According to r2SCAN, Sc8CTe4S3 [R-3m] has an avg. Bader vol. (Sc) of 11.4 Å^3, an avg. Bader vol. (C) of 20.7 Å^3, an avg. Bader vol. (Te) of 35.2 Å^3 and an avg. Bader vol. (S) of 25.8 Å^3. According to r2SCAN, Pd4BiSb [C2/m] has an avg. Bader vol. (Pd) of 17.2 Å^3, an avg. Bader vol. (Bi) of 20.5 Å^3 and an avg. Bader vol. (Sb) of 18.4 Å^3. At the r2SCAN+rVV10 level, LaHfBi3 [Pbcm] shows an avg. Bader vol. (La) of 24.6 Å^3, an avg. Bader vol. (Hf) of 17.1 Å^3 and an avg. Bader vol. (Bi) of 36.3 Å^3. At the r2SCAN level, EuCmV2O8 [I-4m2] shows an avg. Bader vol. (Eu) of 14.7 Å^3, a Bader basin volume averaged over Cm sites of 16.3 Å^3, an avg. Bader vol. (V) of 7.5 Å^3 and an avg. Bader vol. (O) of 15.4 Å^3. At the r2SCAN level, FeZn2Ga [I4/mmm] shows an avg. Bader vol. (Fe) of 13.0 Å^3, an avg. Bader vol. (Zn) of 13.0 Å^3 and an avg. Bader vol. (Ga) of 14.1 Å^3. According to r2SCAN, Ti6CoGa2 [P-62m] has an avg. Bader vol. (Ti) of 12.7 Å^3, an avg. Bader vol. (Co) of 20.6 Å^3 and an avg. Bader vol. (Ga) of 23.0 Å^3. At the r2SCAN+U+rVV10 level, Cs2RbMn3Cl9 [R-3m] shows an avg. Bader vol. (Cs) of 35.7 Å^3, an avg. Bader vol. (Rb) of 29.1 Å^3, an avg. Bader vol. (Mn) of 10.9 Å^3 and an avg. Bader vol. (Cl) of 30.0 Å^3. According to r2SCAN, V2FePt3 [Cmmm] has an avg. Bader vol. (V) of 9.8 Å^3, an avg. Bader vol. (Fe) of 10.7 Å^3 and an avg. Bader vol. (Pt) of 18.4 Å^3.